Simulation summary

We ran PBEsol on rescaled r²SCAN geometries on an unsupported Ø 1.33 nm nanowire with [111] axial orientation, made of cubic IrAl (space group Pm-3m, #221) (54 atoms per repeat, as Al27Ir27, 300 K, current along the wire) (remark: not checked against measurements; functionals differ widely on its moments; its moments gain little, and may vanish with more k-points; the k-mesh may miscount a channel) and found that its Sharvin conductance is 7.33 G₀, its Sharvin conductance per unit area is 0.407 ×10¹⁵ S/m², its ballistic conductance per unit area normalised by its bulk value is 1.25 and its fraction of bulk conductivity at the same constant scattering time is 0.408.

When SiClCH3* → SiCH3* + Cl* on Mo(110) is calculated with rev-vdW-DF2 (remark: the saddle is mainly another motion than the bond's breaking), the Si–Cl distance in the transition state, breaking bond is 2.24 angstrom, the magnitude of the imaginary vibrational wavenumber at the saddle point, slab kept rigid is 60 cm-1, the net QTAIM charge on the adsorbate in the transition state is -0.46 e and the zero-point energy correction to the forward activation energy is -0.02 eV.

When an O atom (bonded to 1 Ga and 3 Zn; 2.89 Å from the defect) at an O vacancy holding two H (charge +2; as one H on metal and a hydroxyl; the missing O was bonded to 3 Zn; nearest metals Zn at 1.8 Å, Zn at 2.2 Å, Zn at 2.5 Å, Zn at 3.2 Å and In at 3.7 Å) in a-InGaZnO4 model prepared by cooling at 270 K/ps is calculated with LAK on r²SCAN geometries (remark: such values missed their lab check; a learned potential made the glass; the sign means little, as η is near 1), the oxygen-17 quadrupolar coupling C_Q is -3.45 MHz.

We ran DFT-PBEsol on polar orthorhombic (Pca21) Hf0.5Zr0.5O2 with Y on 6.25% of the cation sites and Ta on 6.25% of the cation sites (stress-free, one quasi-random Hf14Zr14Y2Ta2O64 cell, uniform polarization reversal with oxygen crossing the cation planes, through Pbcm) (remark: the same calculation in r2SCAN+rVV10 missed its lab check; real films switch at far lower fields) and found that its Ec (intrinsic, max. path slope, forward) is 16.7 MV/cm and its backward intrinsic coercive field (maximum-slope estimate from the switching path) is 16.7 MV/cm.

When the reaction Co* + Cl* + HCOOH(g) → Co(HCOO)* + HCl(g) at a top Co atom (originally bonded to 5 Cl) on (10-14) facet of CoCl2 (1.49 nm² cell) is calculated with HSE06-D3(BJ)//r²SCAN+rVV10 (remark: not checked against measurements), the reaction energy ΔE for taking up the ligand is 0.31 eV.

When rutile-type TiO2 with 1 substitutional Sr on the Ti sublattice and 1 vacancy on the O sublattice per 16-formula-unit cell (lowest arrangement found, stress-free, space group Cm) is calculated with r²SCAN+rVV10 (remark: not checked against measurements; the rutile cell is partly reconstructed; the rutile cell can't hold a distortion that may lower it), the ⟨Ti–X⟩ bond length is 1.938 angstrom, the minimum Ti bond distance d_min is 1.740 angstrom, the CN_eff(Ti) is 5.5, the maximum Ti displacement from the ideal position is 0.45 angstrom, the ⟨Sr–X⟩ bond length is 2.382 angstrom and the minimum Sr bond distance d_min is 2.282 angstrom.

When substitutional S (W site) at the 1/2⟨111⟩ dislocation of edge character in cubic tungsten (W) (space group Im-3m, #229) (Burgers vector 1/2⟨111⟩, line along ⟨112⟩, glide plane (110), one defect per 7.7 Å of line) is calculated with DFT-PBEsol, the nearest-neighbor distance of S in the bulk is 2.49 angstrom and the Löwdin charge of S in the bulk is 0.03 e.

We ran r²SCAN + Boltzmann transport with a constant mean free path on Mg2Ni3Si (space group R-3m) (r2SCAN structure) (remark: this method missed its lab check; a component's sign depends on the scattering that is assumed; so anisotropic that a polycrystal's value can lie far from the mean) and found that its ordinary RH (B ∥ a, B → 0, 295 K) is 2.68 ×10⁻¹⁰ m³/C, its initial slope dρ_H/dB of the ordinary Hall resistivity at 295 K for B ∥ c (negative if electron-like) is 6.75 ×10⁻¹⁰ m³/C and its orientationally averaged weak-field ordinary Hall coefficient at 295 K is 4.04 ×10⁻¹⁰ m³/C.

We ran optB88-vdW//rev-vdW-DF2 on CH3I adsorbed on the Al/Sc termination of Al3Sc(111) (remark: the same calculation in rev-vdW-DF2 missed its lab check on binding energies) and found that its adsorption Gibbs free energy ΔG_ads(T, p) at T = 200 °C and p = 10 Pa, harmonic approximation is 0.29 eV, its adsorption Gibbs free energy ΔG_ads(T, p) at T = 300 °C and p = 10 Pa, harmonic approximation is 0.51 eV and its adsorption Gibbs free energy ΔG_ads(T, p) at T = 400 °C and p = 10 Pa, harmonic approximation is 0.72 eV.

When the reaction Mo(N(CH3)2)3* → Mo(N(CH3)2)2* + N(CH3)2* on Mo/N-terminated β-Mo2N(001) is calculated with rev-vdW-DF2 (remark: the program warned about an electronic state), the Mo–N distance in the transition state, breaking bond is 3.17 angstrom, the magnitude of the imaginary vibrational wavenumber at the saddle point, slab kept rigid is 119 cm-1, the net QTAIM charge on the adsorbate in the transition state is -0.52 e and the zero-point energy correction to the forward activation energy is -0.06 eV.

We ran r²SCAN+rVV10 on the etch step HCl(g) → Cl (on 1 Al) + H (on 1 O) (HCl splitting its H-Cl bond, starting over Al and O) on bare alpha-Al2O3(1-102) (1.22 nm² cell) (remark: not checked against measurements) and found that its energy of adsorption before the reaction step (negative if bound) is -0.56 eV and its ΔE from the separated reactants to the product is -2.04 eV.

When orthorhombic Al3Ni (space group Pnma, #62) (0.2 at.% excess Al) is calculated with PBEsol + transition-state theory with r²SCAN vibrations (remark: the same calculation in r2SCAN missed its lab check on diffusion in compounds; leaves out a mechanism that could be faster; a lower path may exist), the local Arrhenius slope at 300 °C, as an activation energy, of the net-transport (not tracer) diffusivity of Ni in the b direction is 2.28 eV, the log10 D_Ni (cm²/s) at 100 °C, ∥ b, net transport, not tracer is -33.2, the log10 D_Ni (cm²/s) at 300 °C, ∥ b, net transport, not tracer is -22.5 and the log10 D_Ni (cm²/s) at 400 °C, ∥ b, net transport, not tracer is -19.5.

When an Al atom (bonded to 4 O of the surface) of the adsorbed product of the step O-H* + (O)2AlCl* → (O)3Al* + HCl (earlier: AlCl3 monomer binds at O-H and loses Cl as HCl, then the grafted group loses Cl as HCl to another O-H) on a-SiO2 (4.1 OH/nm²) (coverage 0.69 per nm²) is calculated with r²SCAN ΔSCF on r²SCAN+rVV10 geometries (remark: its lab check passed, but had no case like this; one small patch, and a learned potential made the glass; the surface is metastable, as it has a lower form; its calibration, in a metal, may not carry over; the product may have lower forms), the BE(Al 2p3/2) relative to E_vac of the surface prior to adsorption (single-line experimental calibration) is 81.18 eV.

When the point defect Ni_Si in 3C-silicon carbide (space group F-43m, #216) (charge -1, 3 unpaired electrons) is calculated with DFT-r2SCAN, the direction-independent on-site spring constant k of nickel is 14.7 eV/Å².

When tricarbonyl(trimethylenemethane)ruthenium adsorbed on a full inhibitor layer of thiophene (bound by thiophene → C4H4S*; 2.5 per nm²), less one molecule per cell, on bare Ru(0001) (1.57 nm² cell) is calculated with transition-state theory on rev-vdW-DF2//r²SCAN+rVV10 (remark: not checked against measurements; it binds more strongly between the inhibitors; with estimated vibrations), the Ea(molecular desorption, 250 °C) in the Arrhenius rate law is 0.56 eV, the base-10 logarithm of the rate constant for desorption of the intact molecule in s⁻¹ at 150 °C is 10.9, the base-10 logarithm of the rate constant for desorption of the intact molecule in s⁻¹ at 250 °C is 12.2 and the base-10 logarithm of the rate constant for desorption of the intact molecule in s⁻¹ at 350 °C is 13.0.

When a free-standing ZrO2 slab (parent phase: tetragonal P42/nmc, orientation: (112), cation layers: 16) (indexed on a 3.6 × 3.6 × 5.2 Å cell, bare) is calculated with r²SCAN on r²SCAN+rVV10 geometries (remark: not checked against measurements), the surface energy (mean of both faces) is 1.65 J m-2, the ΔE_tot w.r.t. the bulk P21/c phase is 318.3 meV per cation, the E(parent bulk) − E(monoclinic P21/c bulk) is 79.8 meV per cation and the abs. face-to-face vacuum-level offset is 0.01 eV.

We ran scalar-relativistic CCSD(T) on an isolated neutral Y–Os atom pair (lowest electronic state found, relative to the separate atoms) (remark: not checked against measurements; lacks spin-orbit coupling, which matters here) and found that its interaction energy at a separation of 1.1 Å is 137.1 eV, its interaction energy at a separation of 1.2 Å is 83.06 eV, its interaction energy at a separation of 1.3 Å is 49.40 eV, its interaction energy at a separation of 1.4 Å is 28.26 eV, its interaction energy at a separation of 1.5 Å is 15.04 eV and its interaction energy at a separation of 1.6 Å is 6.946 eV.

We ran r²SCAN+rVV10 on P substituting for Sc at the coincidence interface of Al3Sc(111) with two sheets of graphene (one solute atom per 0.87 nm², matched at 3:16 surface cells, rotated by 30°, graphene strained by 1.8% and 1.8%) (remark: not checked against measurements; an idealized interface, with no sites tried inside the graphene) and found that its substitutional-solute segregation energy to the Al3Sc fracture surface from bulk Al3Sc (negative for favorable segregation) is -2.19 eV.

When one H atom captured in an O vacancy in a-InGaZnO_x (In:Ga:Zn = 4:1:1) (Fermi level at the conduction band minimum, against ½O2 and ½H2) is calculated with HSE06 (relaxed in HSE06) (remark: a learned potential made the glass; not checked against measurements; some of its traps are shallow in r2SCAN, and may ionise in a larger cell), the σ(E_f) over sites, q = -1 is 0.49 eV.

We ran a collision-limit estimate on CCSD(T)//PBE0-D3(BJ) on the gas-phase reaction MgCp(NEt2) → MgCp + NEt2 (remark: not checked against measurements) and found that its upper-bound log10 k(p→∞) at 200 °C, with k in s⁻¹ is -14.7, its upper-bound log10 k(p→∞) at 300 °C, with k in s⁻¹ is -8.9 and its upper-bound log10 k(p→∞) at 400 °C, with k in s⁻¹ is -4.8.

When the point defect Mg_i in zinc blende gallium arsenide (space group F-43m, #216) (in the lowest form on its migration path) is calculated with DFT-HSE06 (remark: a rival form or path lies close; the same calculation in r2SCAN missed its lab check), the principal value of the isotropic elastic dipole tensor, P, for q = +2 and EF = E_VBM (positive = expansive) is 9.5 eV.

We ran r²SCAN-D4/SMD//B3LYP-D4 on aqueous-phase Si–O bond scission via O-attack of NH2OH on the SiO2 model cluster Si(OSiH3)(OH)2-OSiH3 (3 further explicit waters, etchant at 1 mol/L, associative path) (remark: this method missed its lab check; the change with temperature is unreliable) and found that its base-10 logarithm of the per-bond Eyring rate in s⁻¹ at 80 °C and an etchant concentration of 1 mol L⁻¹ is -0.9.

When the (N_i + H_i) complex in wurtzite aluminum nitride (charge +1, spin 1/2, about C1 symmetry, nucleus: Al with 4 N at 1.84 to 1.93 Å, 2.73 Å from the atom with the most spin) is calculated with r²SCAN on HSE06 geometries (remark: the isotropic part lacks core polarization), the isotropic component of the aluminum-27 hyperfine interaction is 36.5 MHz and the ²⁷Al anisotropic hyperfine constant b (A∥ = a + 2b) is 5.66 MHz.

We ran ωB97X-D3(BJ) on gaseous Rh(cyclo[C(CH2CH2)CHCHCHCH])(chd) (chd: 1,3-cyclohexadiene) and found that its permanent electric dipole moment (μ) is 0.27 D.